First-principles data

* BaMgPtGe2 in #119: DFT (r2SCAN) density of states at the Fermi level with spin-orbit coupling 0.36 per eV per atom
* HfTiSi2As2 in #99: DFT (r2SCAN) density of states at the Fermi level with spin-orbit coupling 0.32 per eV per atom
* La6As3TeS2 in #12: r2SCAN+rVV10 density of states at the Fermi level with spin-orbit coupling 0.39 per eV per atom
* Ag6TeF12 in R-3: DFT (r2SCAN) density of states at the Fermi level with spin-orbit coupling 0.39 per eV per atom
* Sc2AgAu4Al in R-3m: DFT (r2SCAN) density of states at the Fermi level with spin-orbit coupling 0.45 per eV per atom
* La3Pt2Al4 in #12: DFT (r2SCAN) density of states at the Fermi level with spin-orbit coupling 0.76 per eV per atom, cohesive energy Ec including the spin-orbit interaction 4.89 eV/atom
* Ti2Ta3Mo4 in #164: DFT (r2SCAN) density of states at the Fermi level with spin-orbit coupling 1.05 per eV per atom
* MnPt15Cu4 in P4/mmm: DFT (r2SCAN) density of states at the Fermi level with spin-orbit coupling 0.80 per eV per atom, cohesive energy Ec including the spin-orbit interaction 5.00 eV/atom
* Ti5TaIr2 in #115: DFT (r2SCAN) density of states at the Fermi level with spin-orbit coupling 0.85 per eV per atom, cohesive energy Ec including the spin-orbit interaction 6.06 eV/atom
* Mg8AgSn2 in #12: DFT (r2SCAN) density of states at the Fermi level with spin-orbit coupling 0.32 per eV per atom
* Ba3U2O4N3 in #71: DFT (r2SCAN) density of states at the Fermi level with spin-orbit coupling 0.92 per eV per atom
* ZnPtAsO6 in P-31c: DFT (r2SCAN) density of states at the Fermi level with spin-orbit coupling 0.49 per eV per atom
* FrCuAm2S4 in Cmcm: r2SCAN+rVV10 density of states at the Fermi level with spin-orbit coupling 0.82 per eV per atom
* BaAgAu3 in #63: DFT (r2SCAN) density of states at the Fermi level with spin-orbit coupling 0.16 per eV per atom
* AuZnAl in Fddd: DFT (r2SCAN) density of states at the Fermi level with spin-orbit coupling 0.31 per eV per atom
* YZrRhIr in P4mm: DFT (r2SCAN) density of states at the Fermi level with spin-orbit coupling 0.73 per eV per atom, cohesive energy Ec including the spin-orbit interaction 6.20 eV/atom